Simulation summary

Within rev-vdW-DF2, TiMoSi4 (space group F222) (remark: doubtful: it includes the strain energy of another functional's geometry) is found to have a heat of formation of -0.46 eV/atom.